DFT results

formula	system	method	remark	result
Si(110), with one H on each top Si atom	etch step (*Si)(*SiH)2SiH + H2O2(g) → (*SiH)2SiH(OH) + *Si(OH) (H2O2 breaking the Si-Si back bond), 1.25 nm² cell	r2SCAN+rVV10	-	change in zero-point energy from the separated reactants to the product 0.05 eV
GaN(0001) with 3 Cl per 4 outermost Ga atoms	etch step *GaCl2 + *N + HF(g) + HF(g) → *GaCl2-F + *N-H + HF(g), where F is shared with Ga and Ga (HF splitting its H-F bond over GaCl2 and N, with a second HF as the proton's relay), 1.05 nm² slab cell	r2SCAN+rVV10	other bonds change too; the polar slab has an unscreened field; the product isn't quite the equation's	ZPVE correction to ΔE_rxn (separated products relative to separated reactants) 0.13 eV